First-principles data

r2SCAN+rVV10 predicts that an unsupported (111) nanosheet comprising 5 cationic layers of orthorhombic Pbcn-ZrO2 (indexed on a 5.0 × 5.6 × 5.2 Å cell, with 2 H2O taken up on each face per 48 Å² cell) (remark: this method missed its lab check; the Pbcn crystal isn't quite a minimum; it may have no barrier to the lower form; only metastable) has a surface energy (mean of both faces, relative to the crystal and free H2O at 0 K) of 0.35 J m-2 and a mean H2O uptake energy per molecule, relative to the adsorbate-free film (negative if downhill) of -1.778 eV. one-shot HSE06 on r2SCAN+rVV10 orbitals and geometries predicts that a substrate-free Hf0.5Zr0.5O2 film 5 cation layers thick, cut parallel to the (111) plane of the monoclinic P21/c crystal (Hf and Zr in alternate planes, with 1 NH3 taken up on each face per 49 Å² cell) (remark: not checked against measurements) has a surface energy (mean of both faces, relative to the crystal and free NH3 at 0 K) of 0.87 J m-2, an E_rel w.r.t. monoclinic P21/c bulk and NH3(g) at 0 K of 266.2 meV per cation and a mean NH3 uptake energy per molecule, relative to the adsorbate-free film (negative if downhill) of -1.294 eV. HSE06 on r2SCAN+rVV10 geometries gives a substrate-free TiO2 film (tetragonal rutile, P42/mnm) with (110) orientation and 4 layers of cations (at -2% biaxial strain, bare) (remark: not checked against measurements) a surface energy (mean of both faces, relative to the equally strained crystal) of 0.39 J m-2 and an absolute vacuum-level difference between the two surfaces of 0.00 eV. r2SCAN+rVV10 predicts that a freestanding (100)-oriented film of rocksalt MgO (Fm-3m, 5 cation layers thick) (bare) (remark: not checked against measurements) has a surface energy (mean of both faces) of 1.28 J m-2, an energy relative to the bulk rock salt (Fm-3m) phase of 280.5 meV per cation and an absolute vacuum-level difference between the two surfaces of 0.00 eV. r2SCAN on r2SCAN+rVV10 geometries predicts that a substrate-free cubic CeO2 film (Fm-3m fluorite phase, (110) orientation, 8 cation layers) (with 1 NH3 taken up on each face per 42 Å² cell) (remark: not checked against measurements) has a surface energy (mean of both faces, relative to the crystal and free NH3 at 0 K) of 0.93 J m-2, an energy relative to the bulk cubic (fluorite, Fm-3m) phase and free NH3 at 0 K of 303.2 meV per cation and a mean NH3 uptake energy per molecule, relative to the adsorbate-free film (negative if downhill) of -0.739 eV. PBEsol on r2SCAN+rVV10 geometries predicts that a free-standing (100) film of 6 cation layers cut from β (C2/m) Ga2O3 (indexed on a 12.2 × 3.0 × 5.8 Å cell, 2×1 cell, with 2 × (O replaced by NH) on each face per 35 Å² cell) (remark: not checked against measurements) has a surface energy (mean of both faces, relative to the crystal and free NH3 and H2O at 0 K) of 0.85 J m-2, an energy relative to the bulk β (C2/m) phase and free NH3 and H2O at 0 K of 156.9 meV per cation and a ΔE per O → NH substitution vs. the bare slab (NH3 in, H2O out, negative if favorable) of 0.291 eV. LDA on r2SCAN+rVV10 geometries predicts that a free-standing (001) film of 5 cation layers cut from antipolar orthorhombic (Pbca) HfO2 (indexed on a 10.0 × 5.2 × 5.0 Å cell, bare) (remark: not checked against measurements) has a surface energy (mean of both faces) of 2.02 J m-2, an energy above the bulk monoclinic (P21/c) polymorph of 684.6 meV per cation, a ΔE_bulk of the parent phase relative to the m-phase (P21/c) of 28.9 meV per cation and an absolute vacuum-level difference between the two surfaces of 0.00 eV. PBEsol gives the (2 2 -1) face of MoSi2 (C11b structure, unreconstructed, vicinal to (110), lowest-energy edge termination in PBEsol at midway chemical potentials, whose least coordinated atom is Si with 5 neighbours, with 1 more Si atom per period than the crystal and its terraces would have) (remark: not checked against measurements) a surface energy (chemical potentials midway between the pure elements' limits) of 2.46 J m-2. r2SCAN+rVV10//rev-vdW-DF2 predicts that TiSi2(011) (Fddd, #70) (outer planes as cut: Si2/Ti2/Si2/Si2 at depths of 0.0/1.0/1.9/3.0 Å, axes: 4.8 × 8.3 × 8.5 Å) (remark: not checked against measurements) has a surface energy of 2.24 J m-2. LDA on r2SCAN+rVV10 geometries gives free-standing wz-ZnO(0001) (bulk space group P6_3mc, thickness of 6 cation layers) (2×2 cell, with 2 × (NH2⁻ added on the positive face and H⁺ added on the negative face) per 36 Å² cell) (remark: not checked against measurements) a surface energy (mean of both faces, relative to the crystal and free NH3 at 0 K) of 0.59 J m-2 and an E − E(bulk P63mc wurtzite + free NH3) at 0 K of 111.9 meV per cation. r2SCAN+rVV10//rev-vdW-DF2 gives Pt2Si(211) (I4/mmm, #139) (outer planes as cut: Pt/Si/Pt/Pt at depths of 0.0/0.4/0.8/1.7 Å, axes: 4.0 × 4.0 × 6.0 Å) (remark: not checked against measurements) a surface energy of 2.34 J m-2. r2SCAN+rVV10//rev-vdW-DF2 predicts that CuAl(110) (C2/m, #12) (outer planes as cut: Cu/Al/Cu/Al at depths of 0.0/0.2/0.6/1.0 Å, axes: 12.1 × 4.1 × 6.9 Å) (remark: not checked against measurements) has a surface energy (at mid-range chemical potentials) of 1.92 J m-2.